Calculated properties

## rhombohedral antimony tritelluride in R-3m, #166, neutral native Te interstitial (Te(i)), cell size N_atoms = 35
r2SCAN+D3(BJ) results
maximum displacement of a host atom from its unrelaxed position: 1.532 Å

## rock-salt AgCl in Fm-3m, neutral Ag interstitial, 32-atom cell
DFT (PBEsol) results
maximum displacement of a host atom from its unrelaxed position: 1.105 Å

## Zn3S2Se in P3m1, neutral Zn interstitial, 36-atom cell
r2SCAN meta-GGA results
maximum displacement of a host atom from its unrelaxed position: 0.302 Å

## InGaAsSb in R3m, #160, neutral native Sb interstitial (Sb(i)), cell size N_atoms = 52
DFT-LDA results
maximum displacement of a host atom from its unrelaxed position: 1.684 Å

## fluorite-type nickel disilicide, neutral interstitial N atom (N(i)), cell size N_atoms = 24
DFT (PBEsol) results
maximum displacement of a host atom from its unrelaxed position: 0.323 Å

## GaIn3O6 in R3, #146, neutral interstitial F atom (F(i)), cell size N_atoms = 40
DFT (PBEsol) results
maximum displacement of a host atom from its unrelaxed position: 0.185 Å

## B2NP in P3m1, #156, neutral P antisite on the B site (P(B)) (4-fold site), cell size N_atoms = 36
DFT (PBE) results
maximum displacement of a host atom from its unrelaxed position: 0.217 Å

## body-centered tetragonal zinc(II) oxide, neutral interstitial Cu atom (Cu(i)), cell size N_atoms = 32
r2SCAN meta-GGA results
maximum displacement of a host atom from its unrelaxed position: 0.474 Å